triclinic Na₄PuO₄(OH)₃·2H₂O [#2] was studied in DFT (r2SCAN), where its net spin moment equals 0.05 Bohr magnetons per atom. triclinic CsRuHBr₆ [#2] was studied in r2SCAN+rVV10, where its net spin moment equals 0.00 Bohr magnetons per atom. Within DFT (r2SCAN), rhombohedral Fe₃Rh₃Si₂ [#160] is found to have a net spin moment of 1.33 Bohr magnetons per atom. monoclinic Na₂UTi₂S₆ [#12] was studied in DFT (r2SCAN), where its net spin moment equals 0.36 Bohr magnetons per atom. Within r2SCAN+U, orthorhombic Mg₁₁Mn₂O₁₃ [#71] is found to have a net spin moment of 0.00 Bohr magnetons per atom. Experimentally, CeRh3B2 (P6/mmm) has a saturation moment per atom of 0.0633 μB (approximate value). Within DFT (r2SCAN), CeRh3B2 [P6/mmm] is found to have a net spin moment of 0.15 Bohr magnetons per atom. rhombohedral Fe₆IrGa [#166] was studied in DFT (r2SCAN), where its net spin moment equals 2.17 Bohr magnetons per atom. Within DFT (r2SCAN), tetragonal RuPt₆Zn [#123] is found to have a net spin moment of 0.48 Bohr magnetons per atom. Within r2SCAN+rVV10, rhombohedral RbAmTe₂ [#166] is found to have a net spin moment of 1.50 Bohr magnetons per atom. Within DFT (r2SCAN), orthorhombic Sc₃Fe [#71] is found to have a net spin moment of 0.00 Bohr magnetons per atom. Within r2SCAN+rVV10, monoclinic CsCrP₂TeS₆ [#5] is found to have a net spin moment of 0.00 Bohr magnetons per atom. Within r2SCAN+U+rVV10, triclinic K₂TlWBr₈ [#2] is found to have a net spin moment of 0.08 Bohr magnetons per atom. Within r2SCAN+U, monoclinic Tl₂PbNi₂O₆ [#12] is found to have a net spin moment of 0.25 Bohr magnetons per atom. monoclinic Sc₈PdZn₂ [#12] was studied in DFT (r2SCAN), where its net spin moment equals 0.12 Bohr magnetons per atom. Within DFT (r2SCAN), monoclinic Fr₃PuF₇ [#8] is found to have a net spin moment of 0.36 Bohr magnetons per atom. Within DFT (r2SCAN), tetragonal Co₃PdAl₄ [#123] is found to have a net spin moment of 0.00 Bohr magnetons per atom. Within DFT (r2SCAN), cubic Rb₂AgPbF₆ [#225] is found to have a net spin moment of 0.00 Bohr magnetons per atom. Within DFT (r2SCAN), rhombohedral CrIr₂Pd [#166] is found to have a net spin moment of 0.00 Bohr magnetons per atom. Within DFT (r2SCAN), tetragonal Fe₂PtCu [#139] is found to have a net spin moment of 1.64 Bohr magnetons per atom. Mg2Mn3O8 [R-3m] was studied in r2SCAN+U, where its net spin moment equals 0.69 Bohr magnetons per atom. K3CrW2O9 [P-3m1] was studied in r2SCAN+U, where its net spin moment equals 0.00 Bohr magnetons per atom. Within r2SCAN+U, cubic quadruple perovskite CdMn₇O₁₂ is found to have a net spin moment of 1.35 Bohr magnetons per atom. Within DFT (r2SCAN), monoclinic Ce₂Cr₂Si₂C [#12] is found to have a net spin moment of 0.00 Bohr magnetons per atom. Within r2SCAN+rVV10, trigonal CrTeI [#156] is found to have a net spin moment of 1.00 Bohr magnetons per atom.